With PBEsol on r2SCAN+rVV10 geometries, we obtain for a ferroelectric o-phase (Pca21) HfO<sub>2</sub> (001) layer between two grounded Mo (110) contacts (8 cation planes thick, bcc Mo strained to fit the film, abrupt single-domain model, polarization counted from cubic fluorite, with 1 O removed for each outermost cation at its top interface, polarized away from the top interface) (remark: not checked against measurements; an energy is sensitive to the k-mesh; includes any change in the interface's reconstruction) a relative formation energy ΔE<sub>f</sub> (stoichiometric interface as zero, O<sub>2</sub> reservoir at 0 K, uncorrected) of 4.27 eV per O removed.
Calculations on C<sub>2</sub>H<sub>4</sub>-covered Ir(100) (supercell area of 1.19 nm²) with rev-vdW-DF2 yield a surface work function at 0.8 adsorbates/nm² of 5.41 eV, an average Bader charge per adsorbate at a coverage of 0.8 nm⁻² of -0.08 e, a surface work function at 1.7 adsorbates/nm² of 5.09 eV, an average Bader charge per adsorbate at a coverage of 1.7 nm⁻² of -0.11 e, a surface work function at 2.5 adsorbates/nm² of 4.85 eV and an average Bader charge per adsorbate at a coverage of 2.5 nm⁻² of -0.13 e.